## ZrSn2S6 [No. 12], free-standing 2D crystal, 2 layers thick
HSE06@PBE results
E_vac − E_CBM: 5.34 eV

## 2H-tungsten(IV) telluride [No. 194], free-standing 2D crystal, 3 layers thick
DFT (PBE) results
E_vac − E_CBM: 3.67 eV

## MgScGaO4(11-20) slab [No. 160], 4.9-Å-thick slab
r2SCAN meta-GGA results
E_vac − E_CBM: 2.23 eV

## PtGeO3(0 1 0) slab [No. 9], 5.9-Å-thick slab
DFT (PBEsol) results
E_vac − E_CBM: 5.57 eV

## ordered CaSe0.5Te0.5(11-20) slab [No. 160], 9.5-Å-thick slab
r2SCAN meta-GGA results
E_vac − E_CBM: 2.48 eV

## GeSi5(1 0 0) slab [No. 44], 5.8 Å thick hydrogen-passivated film
DFT (PBEsol) results
E_vac − E_CBM: 3.42 eV

## B1 lanthanum monoarsenide(0 0 1) slab, 6.1-Å-thick slab
r2SCAN meta-GGA results
E_vac − E_CBM: 3.37 eV

## In6Ga2Se5S3, free-standing 2D crystal
DFT (PBE) results
E_vac − E_CBM: 4.47 eV

## ordered Mg0.25Zn0.75O(0 1 0) slab [No. 8], 6.5-Å-thick slab
HSE06@PBE results
E_vac − E_CBM: 3.79 eV

## cubic SrF2 [Fm-3m], (111) surface, 13.5 Å film
rev-vdW-DF2 results
E_vac − E_CBM: 1.68 eV

## NaLaTi2O6 [I-42m], (100) surface, 10.9 Å film
PBEsol+U results
E_vac − E_CBM: 3.35 eV

## HfSnPt2S8, free-standing 2D crystal
r2SCAN+rVV10 results
E_vac − E_CBM: 5.31 eV

## Pb4SnSe5 [I4/mmm], (100) surface, 4.3 Å film
DFT (PBE) results
E_vac − E_CBM: 3.37 eV

## Y2GaInN4(11-20) slab [No. 166], 8.4-Å-thick slab
HSEsol results
E_vac − E_CBM: 2.60 eV

## SrPbCl4, (11-20) surface slab, t_film ≈ 8 Å, surface ∥ parent {110}_cubic, outermost Pb → Ge
DFT (PBE) results
E_vac − E_CBM: 3.13 eV

## lead sulphite(0 1 0) slab [No. 11], 10.6-Å-thick slab
HSE06@PBE results
E_vac − E_CBM: 2.70 eV

## Al2NP(11-20) slab [No. 156], 5.2-Å-thick slab
DFT-LDA results
E_vac − E_CBM: 4.08 eV

## CdHgTe2, (11-20) film, about 9 Å thick ({110} on the underlying cubic axes), with S for the outermost Te
LAK results
E_vac − E_CBM: 4.72 eV

## NbSeSBr2 [No. 2], free-standing 2D crystal, 1-layer-thick film
PBE+D3(BJ) results
E_vac − E_CBM: 3.76 eV

## SrPb2Sn3O6, free-standing 2D crystal
DFT (PBE) results
remark: doubtful
E_vac − E_CBM: 1.31 eV

## ordered WSe1.5Te0.5 [No. 11], free-standing 2D crystal, 2 layers thick
r2SCAN+rVV10 results
E_vac − E_CBM: 3.50 eV

## Cs2CdF4(0 0 1) slab [No. 139], 7.4-Å-thick slab
DFT (PBE) results
E_vac − E_CBM: 1.43 eV

## BaSeS3(0 0 1) slab [No. 11], 6.8-Å-thick slab
DFT (PBEsol) results
E_vac − E_CBM: 3.73 eV

## ZrTiO4 [P2/c], (001) surface, 10.2 Å film
WC results
E_vac − E_CBM: 3.80 eV

## Cs2YAgF6 [Fm-3m], (110) surface, 10.0 Å film
r2SCAN+D3(BJ) results
E_vac − E_CBM: 2.92 eV

## potassium aluminium tetrafluoride(1 0 0) slab [No. 119], 18.3-Å-thick slab
r2SCAN+rVV10 results
E_vac − E_CBM: 2.07 eV

## aluminium nitride(10-10) slab, 5.4-Å-thick slab
DFT (PBE) results
E_vac − E_CBM: 3.12 eV
observed: AlN (wurtzite, P63mc): electron affinity 1.9 eV (298 K)

## ordered Cs0.5Rb0.5O(1 0 0) slab [No. 44], 4.2-Å-thick slab
DFT (PBEsol) results
E_vac − E_CBM: 0.94 eV

## B2NP(11-20) slab [No. 160], 5.8-Å-thick slab
r2SCAN meta-GGA results
E_vac − E_CBM: 4.08 eV

## WSe2, sheet
DFT (PBE) results
E_vac − E_CBM: 3.55 eV

## ordered Mg0.5Zn0.5O(11-20) slab [No. 156], 4.9-Å-thick slab
DFT-LDA results
E_vac − E_CBM: 3.84 eV

## cubic sodium tetraselenoantimonate(0 0 1) slab, 18.5-Å-thick slab
DFT (PBEsol) results
E_vac − E_CBM: 4.59 eV